DFT results

Q: What does DFT (PBEsol) give for cubic perovskite CsCaF3 (#221)?
A: The ε(0) is 10.

Q: What does DFT (PBEsol) give for AlAsO4 (I-4) (-3% uniaxial strain along [001])?
A: The ε(0) is 4.

Q: What does PBE+D3(BJ) give for CdI2-type MgBr2 (P-3m1) (-1% biaxial strain in the (0001) plane)?
A: The ε(0) is 6.

Task: estimate the DFT (PBE) result for ScInN2 (#166) (uniaxial ε_[1-100] = +2.4%, ε⊥ = 0).
Answer: ε(0) 60

Q: What does DFT (PBE) give for Na2HCl (R-3m) (+1% biaxial strain in the (10-10) plane, other dimensions held)?
A: The ε(0) is 11.

Q: What does DFT (PBEsol) give for SiC (#156) (+1% [0001] uniaxial strain)?
A: The ε(0) is 11.
As measured, unstrained SiC (phase not stated) has a static permittivity of 9.72 (single crystal, infrared Lorentz oscillator parameter).

Task: estimate the PBE+D3(BJ) result for ZnCl2 (R-3m).
Answer: ε(0) 9

Q: What does DFT (PBEsol) give for NaSbF6 (#225) (uniaxial ε_[110] = +1.6%, ε⊥ = 0)?
A: The ε(0) is 4.

Q: What does DFT (PBEsol) give for MgZn2Te3 (#156)?
A: The ε(0) is 10.

Task: estimate the DFT (PBEsol) result for Sc2Ti2O7 (#12).
Answer: ε(0) 16

Q: What does DFT (PBEsol) give for Li2BaTa2O7 (#139) (at the lattice parameters of Li2SrTa2O7)?
A: The ε(0) is 40.

Q: What does DFT (PBEsol) give for KNaTe (#62)?
A: The ε(0) is 9.

Q: What does DFT (PBEsol) give for AlN (biaxially strained by +2% in the (0001) plane)?
A: The ε(0) is 9.
Measurements on unstrained AlN (hexagonal, P63mc) find a static permittivity of 8.9 (at 1 MHz).

Task: estimate the DFT (PBEsol) result for zinc-blende BeS (F-43m).
Answer: ε(0) 7

Q: What does DFT (PBEsol) give for TiO2 (P3121)?
A: The ε(0) is 8.
When TiO2 (rutile, P42/mnm) is measured, the static permittivity is 173 (single crystal, along the principal crystal axis).

Q: What does DFT (PBEsol) give for Ga2Si2O7 (Fd-3m) (at 6 GPa) (remark: doubtful)?
A: The ε(0) is 72.

Task: estimate the DFT (PBEsol) result for wurtzite CdS (#186) (at 1 GPa) (remark: doubtful).
Answer: ε(0) 9
In experiments on CdS (P63mc) at ambient pressure, the static permittivity is 9.53 (compressional-mode transducer orientation).

Task: estimate the DFT (PBE) result for GeSiO4 (#113).
Answer: ε(0) 14

Task: estimate the DFT (PBEsol) result for AlSb (-1.5% [001] uniaxial strain).
Answer: ε(0) 13
When unstrained AlSb (zincblende, F-43m) is measured, the static permittivity is 11.

Q: What does DFT (PBEsol) give for KBr (#225) (at the lattice parameters of KCl)?
A: The ε(0) is 4.
In the lab, unstrained KBr (B1, Fm-3m) shows a static permittivity of 4.9 (at 100 Hz to 10 GHz).

Task: estimate the DFT (PBE) result for InAl2N3 (#156) (remark: doubtful).
Answer: ε(0) 10

Q: What does DFT (PBEsol) give for KLiTe (#129) (biaxially strained by +3% in the (001) plane)?
A: The ε(0) is 9.

Q: What does r2SCAN meta-GGA give for CuAlTi2O6 (#146) (biaxially strained by -1.5% in the (0001) plane) (remark: doubtful)?
A: The ε(0) is 25.

Q: What does DFT (PBE) give for cubic CaF2 (biaxially strained by +1% in the (001) plane)?
A: The ε(0) is 9.
Experimentally, unstrained CaF2 (fluorite, Fm-3m) has a static permittivity of 6.8 (298 K, colourless).